Crystal; System; Functional; Remark; Stable charge q between the valence and conduction band edges of a-InGa₃Zn₂O₈ [e]
Sc_Al defect near the interface between amorphous Al₂O₃ and the amorphous InGa₃Zn₂O₈ beneath it; a-InGa₃Zn₂O₈ side, 0.1 Å from interface 1, site with 5 O nearest neighbors; TASK; "one site in one model; shallow levels aren't counted"; 0.00